DFT results

With evGW0@PBEsol, we obtain for SbInF6 (R-3, no. 148) a theoretical smallest direct gap of 6.075 eV.
Calculations on Ta4Au (Fmmm, no. 69) ((010) biaxial strain, ε = -1%) with v2-sregTM yield a density of states within about 0.2 eV of the Fermi level of 0.893 states/eV per atom.
Calculations on wurtzite BP (P6_3mc, no. 186) with DD-r2SCANH yield a theoretical band gap of 1.75 eV. Experiment gives BP (zincblende, F-43m) a band gap of 2.1 eV (300 K).
Calculations on LaPtSn2Si (I4mm, no. 107) with PBEsol+U+SOC yield a density of states within about 0.2 eV of the Fermi level of 0.312 states/eV per atom.
Calculations on zinc-blende AlAs (F-43m) (+3.6% shear strain between [001] and [110]) with r2SCAN yield a mean distance to the nearest neighbour of 2.441 Å, a shortest distance from Al to its first shell of neighbours of 2.441 Å and a longest distance from Al to its first shell of neighbours of 2.477 Å.
With HISS, we obtain for CsRb2MnO4 (I-4, no. 82) (in the CsRb2ReO4 lattice) a magnetic moment of 0.25 μB/atom.
With r2SCAN, we obtain for Cd4ZnS3Se2 (Imm2, no. 44) a volume of 25.3 Å³/atom.
With PET-OMAD-S (machine-learned potential), we obtain for Ta2V5 (I4/mmm) (on the lattice of Ta2Nb5) a lowest optical phonon at the zone centre (negative if imaginary) of 30.33 cm⁻¹.
Calculations on Ag2SnSTe2 (Cmc2_1, no. 36) with PET-OMat-S (machine-learned potential) yield an elastic Debye temperature of 154.3 K.
Calculations on ZnPt2Si2 (C2/m) with rev-vdW-DF2 yield a formation energy of -0.44 eV/atom.
Calculations on Cs3RbTe4 (Pm, no. 6) with PBEsol yield a volume of 41.5 Å³/atom.
Calculations on CdHg6Se7 (R3m, no. 160) with HSE06 yield a volume of 29.4 Å³/atom.